{"compound": "Al(NMe2)3 adsorbed on β-Si3N4(0001) with 6.0 NH2 and 6.0 NH per nm²", "system": "molecular adsorbate, areal density 0.67 nm⁻²", "method": "ωB97M-V//r²SCAN+rVV10", "remark": "not checked against measurements; counts from the monomer, though the vapour can be largely dimers", "adsorption energy E_ads (negative = exothermic) [eV]": -1.42}
{"compound": "HfI4/Si(100)-(2×1)-Cl (one Cl bonded to each dimer atom)", "system": "molecular adsorbate, areal density 0.85 nm⁻²", "method": "RPBE-D3//r²SCAN+rVV10", "remark": "not checked against measurements; at best metastable, as a reacted form is lower in r2SCAN+rVV10", "adsorption energy E_ads (negative = exothermic) [eV]": -0.42}
{"compound": "Zr(NEtMe)4 adsorbed on α-cristobalite SiO2(101) with 4.9 Si-CH3 per nm²", "system": "molecular adsorbate, areal density 0.61 nm⁻²", "method": "HSE06-D3//r²SCAN+rVV10", "remark": "not checked against measurements", "adsorption energy E_ads (negative = exothermic) [eV]": -0.73}
{"compound": "bis(N,N'-diisopropylacetamidinato)nickel adsorbed on hydroxylated α-Al2O3(0001), with 15.3 bridging OH per nm²", "system": "molecular adsorbate, areal density 0.73 nm⁻²", "method": "ωB97M-V//r²SCAN+rVV10", "remark": "not checked against measurements", "adsorption energy E_ads (negative = exothermic) [eV]": -1.43}
{"compound": "H2O on GaAs(110) where each outermost Ga holds one OH and each outermost As holds one H", "system": "molecular adsorbate, areal density 0.74 nm⁻²", "method": "RPBE-D3//r²SCAN+rVV10", "remark": "not checked against measurements; the surface is metastable, as it has a lower form; at best metastable, as a reacted form is lower in r2SCAN+rVV10", "adsorption energy E_ads (negative = exothermic) [eV]": -0.59}
{"compound": "NH3 adsorbed on Mo(110) with a precoverage of 7.1 CO nm⁻²", "system": "supercell area of 1.12 nm²", "method": "rev-vdW-DF2", "remark": "this method missed its lab check on clean surfaces", "E_ads (negative if bound) [eV]": -1.43, "change in adsorption energy relative to the clean surface (positive = weaker binding) [eV]": -0.32}
{"compound": "surface-bound SiH4 on silicon-terminated Mo5Si3(110)", "method": "r²SCAN+rVV10//rev-vdW-DF2", "remark": "the same calculation in rev-vdW-DF2 missed its lab check; some starts fell apart, so it may be short-lived", "E_ads (negative if bound) [eV]": -1.26}
{"compound": "CH3NHCHCH2 adsorbed on Ru(0001)", "method": "r²SCAN+rVV10//rev-vdW-DF2", "remark": "the same calculation in rev-vdW-DF2 missed its lab check", "E_ads (negative if bound) [eV]": -2.43, "E_f [CH4(g)/NH3(g)/H2(g) reference] [eV]": 1.63}
{"compound": "HN(CH3)2 adsorbed on the Al/Co-terminated CoAl(110) surface", "method": "RPBE//rev-vdW-DF2", "remark": "the same calculation in rev-vdW-DF2 missed its lab check", "E_ads (negative if bound) [eV]": -0.27, "E_f [CH4(g)/NH3(g)/H2(g) reference] [eV]": 1.92}
{"compound": "Pt(MeCp)Me3 adsorbed on hydroxylated bixbyite Y2O3(111), with 3.1 bridging OH per nm²", "system": "molecular adsorbate, areal density 0.52 nm⁻²", "method": "RPBE-D3//r²SCAN+rVV10", "remark": "not checked against measurements", "adsorption energy E_ads (negative = exothermic) [eV]": -0.95}
{"compound": "MgCp2 adsorbed on hydroxylated monoclinic HfO2(-111), with 2.3 terminal OH, 2.3 bridging OH and 2.3 H2O per nm²", "system": "molecular adsorbate, areal density 0.76 nm⁻²", "method": "rev-vdW-DF2//r²SCAN+rVV10", "remark": "not checked against measurements; partly dissociated, with a bond stretched by over 18%; a bond of the surface opens", "adsorption energy E_ads (negative = exothermic) [eV]": -1.12}
{"compound": "Al(N(CH3)2)3 adsorbed on Al/Sc-terminated Al3Sc(111)", "method": "optB88-vdW//rev-vdW-DF2", "remark": "the same calculation in rev-vdW-DF2 missed its lab check", "E_ads (negative if bound) [eV]": -2.14, "formation energy ΔEf with respect to solid aluminum and gaseous CH4, NH3 and H2 [eV]": 2.49}
{"compound": "SiF3N(CH3)2 adsorbed on Si-terminated C54-TiSi2(111)", "method": "rev-vdW-DF2", "remark": "this method missed its lab check", "E_ads (negative if bound) [eV]": -0.51, "formation energy relative to CH4(g), NH3(g), SiH4(g), HF(g) and H2(g) [eV]": -3.09}
{"compound": "H2 adsorbed on the Al/Ni-terminated NiAl(110) surface", "method": "optB88-vdW//rev-vdW-DF2", "remark": "the same calculation in rev-vdW-DF2 missed its lab check", "E_ads (negative if bound) [eV]": -0.05}
{"compound": "NH3 adsorbed on the Co/Si-terminated CoSi(100) surface", "method": "RPBE//rev-vdW-DF2", "remark": "the same calculation in rev-vdW-DF2 missed its lab check", "E_ads (negative if bound) [eV]": -0.78}
{"compound": "TaCl5/Ge(100)-(2×1)-Cl (one Cl bonded to each dimer atom)", "system": "molecular adsorbate, areal density 0.78 nm⁻²", "method": "HSE06-D3//r²SCAN+rVV10", "remark": "not checked against measurements", "adsorption energy E_ads (negative = exothermic) [eV]": -0.52}